r2SCAN predicts that AgFe4Hf (F-43m, no. 216) has an average QTAIM atomic volume of Hf of 13.8 Å³, an average QTAIM atomic volume of Fe of 13.2 Å³ and an average QTAIM atomic volume of Ag of 17.8 Å³. r2SCAN gives Ca2Ni5Si4 (Fmmm) an unscreened plasma frequency of 3.50 eV, an RMS Fermi velocity of 3.40 ×10⁵ m/s, a bulk resistivity × electron mean free path of 14.7 ×10⁻¹⁶ Ω m², a minimum plasma frequency of 3.09 eV, a largest principal plasma frequency of 3.97 eV and a resistivity–mean free path product along the best axis of 12.5 ×10⁻¹⁶ Ω m². r²SCAN shifted to the HSE06 gap predicts that NbCaSbO6 (P-31c, no. 163) has a zero-frequency electronic refractive index of 1.96, a high-frequency dielectric constant ε∞ of 3.86, a 589 nm refractive index of 2.01, an optical anisotropy Δn in the long-wavelength limit of 0.138, a birefringence (λ = 589 nm) of 0.152 and a constringence of 30. r2SCAN predicts that Nb14ZrHf (Cmmm, no. 65) has a first-neighbor distance r(Nb–Nb) of 2.74 angstrom, a first-neighbor distance r(Hf–Nb) of 2.93 angstrom and a first-neighbor distance r(Zr–Nb) of 2.93 angstrom. r2SCAN predicts that Pt4YGe12 (Im-3, no. 204) has a density of states at the Fermi level with spin-orbit coupling of 0.49 per eV per atom. r²SCAN with spin–orbit coupling predicts that Na6H5Cl (C2/m, no. 12) has a valence-band spin splitting of 0.00 meV, a linear spin-splitting coefficient for holes of 0.00 eV Å, a conduction-band spin splitting of 0.00 meV and a spin-splitting strength α in the conduction band of 0.00 eV Å. r²SCAN+rVV10 shifted to the HSE06 gap gives GaAgTeS (Cc, no. 9) a calculated absorption onset relative to the band gap of 0.19 eV, a lowest photon energy with direct absorption coefficient α_dir ≥ 10 μm⁻¹ of 2.72 eV, an α_dir(589 nm) of 2.9 per μm and a limiting efficiency of a 0.5-micrometre-thick solar cell based on the direct absorption spectrum of 24.4 %. r2SCAN gives Hf2MoPd (P4/mmm) a density of states at the Fermi level with spin-orbit coupling of 0.62 per eV per atom. r2SCAN gives Pt4Sr2SbAs3 (P-4m2, no. 115) a resistivity × MFP, worst axis of 39.3 ×10⁻¹⁶ Ω m². r2SCAN predicts that Pt6MoV (C2/m, no. 12) has a V 3d PDOS per atom integrated over occupied states of 3.7, a mean energy of the filled vanadium 3d states measured from the Fermi level of -1.98 eV, a Mo 4d PDOS per atom integrated over occupied states of 5.1, a mean energy of the filled molybdenum 4d states measured from the Fermi level of -3.34 eV, a Pt 5d PDOS per atom integrated over occupied states of 8.9 and a mean energy of the filled platinum 5d states measured from the Fermi level of -3.78 eV. r2SCAN predicts that Sc7NCl12 (R-3, no. 148) has a resistivity × MFP, worst axis of 455 ×10⁻¹⁶ Ω m² and a current spin polarisation P of 86 %. r2SCAN gives CaPdGa2Al4 (P4/mmm) an imaginary part of the interband dielectric function at 0.5 eV of 45, an imaginary part of the interband dielectric function at 0.75 eV of 24, an imaginary part of the interband dielectric function at 1 eV of 19, an imaginary part of the interband dielectric function at 1.25 eV of 19, an imaginary part of the interband dielectric function at 1.5 eV of 17 and an imaginary part of the interband dielectric function at 2 eV of 16. HSE06 predicts that GdCaNa2F8 (I-4m2, no. 119) has a calculated electronic band gap of 0.00 eV. r²SCAN+U+rVV10 predicts that Cd2MnI6 (P-31m) has a first-neighbor distance r(Mn–I) of 2.93 angstrom and a first-neighbor distance r(Cd–I) of 2.99 angstrom. r²SCAN+U predicts that Co2CsF6 (I4_1/amd, no. 141) has a formation energy per atom of -2.48 eV/atom. r2SCAN predicts that In3TiSc2 (Cmmm, no. 65) has a saturation magnetization of 0.066 T and a P(EF) of -16 %. r²SCAN+U+rVV10 gives MnFr2Cl6 (Fm-3m, no. 225) a magnetic moment of 0.00 μ_B/atom. r2SCAN gives MoVB (Pnma, no. 62) an imaginary part of the interband dielectric function at 0.5 eV of 56, an imaginary part of the interband dielectric function at 0.75 eV of 51, an imaginary part of the interband dielectric function at 1 eV of 47, an imaginary part of the interband dielectric function at 1.25 eV of 40, an imaginary part of the interband dielectric function at 1.5 eV of 33 and an imaginary part of the interband dielectric function at 2 eV of 26. r2SCAN gives Ga2ZnNi5 (I4/mmm, no. 139) a N_3d(EF) of Ni in states/(eV·Ni atom) of 0.62, a N_3d(EF) of Zn in states/(eV·Zn atom) of 0.009, a N_4s(EF) of Ga in states/(eV·Ga atom) of 0.039 and a N_4p(EF) of Ga in states/(eV·Ga atom) of 0.23. r²SCAN+rVV10 predicts that NbN2F5 (Imm2) has a C44 of 9.9 GPa, a C55 of 7.6 GPa and a C66 of 0.4 GPa. r2SCAN predicts that InTi4GeC2 (P-6m2, no. 187) has a wavelength of the dip in reflectivity of 400 nm and a reflectance R(λ_dip) of 42 %. r2SCAN predicts that PdNi3Sc4 (R-3m, no. 166) has a modulus of elasticity in shear of 45.8 GPa, an elastic modulus of 121 GPa, a Poisson's ratio of 0.33, a calculated density of 5.93 g/cm3, a K of 117 GPa and a universal elastic anisotropy (AU) of 0.01. r²SCAN+rVV10 gives Ag2K2GeSe4 (Fddd, no. 70) a first-neighbor distance r(Ge–Se) of 2.38 angstrom, a first-neighbor distance r(Ag–Se) of 2.51 angstrom and a first-neighbor distance r(K–Se) of 3.33 angstrom. r2SCAN predicts that Fe2NbSc (P4/mmm, no. 123) has a resistivity × MFP, worst axis of 32.9 ×10⁻¹⁶ Ω m². r2SCAN gives Ca2In2O5 (Pnma) a Pugh ratio (K/G) of 2.34, a longitudinal sound velocity of 5.80 km s⁻¹, a sound velocity vT (shear mode) of 3.03 km s⁻¹, an average elastic wave velocity vm of 3.39 km s⁻¹, a θ_Debye of 417 K and a glass limit of κ_lat of 1.1 W m-1 K-1. r2SCAN predicts that Al3Ga3Ta2 (P-4m2, no. 115) has an electric field gradient Vzz at Ta of -22.7 ×10²¹ V/m², a quadrupole asymmetry parameter for tantalum of 0.12, a Ta NQCC (absolute value) of 1740 MHz and a highest Ta NQR frequency of 372 MHz. r²SCAN+U gives UNaO2Br2 (Amm2, no. 38) a conduction-band density-of-states effective mass of 6.2 m0, a 300 K effective density of conduction-band states NC of 3.9e+20 cm⁻³, an energy offset of the next same-spin conduction band of 0.19 eV, a m*_DOS,h of 34 m0, a valence band effective density of states Nv at 300 K of 5.1e+21 cm⁻³ and a VB1–VB2 splitting in the spin channel of the VBM of 0.43 eV. r2SCAN predicts that Y2RuGaC (P4/mmm) has a mean atoms-in-molecules (AIM) charge on Y of 1.68 e, a mean atoms-in-molecules (AIM) charge on Ru of -0.56 e, a mean atoms-in-molecules (AIM) charge on Ga of -1.22 e and a mean atoms-in-molecules (AIM) charge on C of -1.59 e. r2SCAN predicts that SnPdMgLi (F-43m, no. 216) has a formation energy per atom of -0.60 eV/atom. r2SCAN gives MnTiYGe2 (I-4m2, no. 119) a volume dependence of the magnetic moment, ∂ln m/∂ln V of 1.05 and a K of 88.4 GPa. r²SCAN+rVV10 gives PaBiBa2S6 (C2/m, no. 12) a Bi NQCC (absolute value) of 21.3 MHz, a highest Bi NQR frequency of 3.49 MHz, an electric field gradient Vzz at Pa of 6.66 ×10²¹ V/m² and a quadrupole asymmetry parameter for protactinium of 0.70. r2SCAN predicts that Ac2BrF5 (Immm) has a formation energy per atom of -4.18 eV/atom.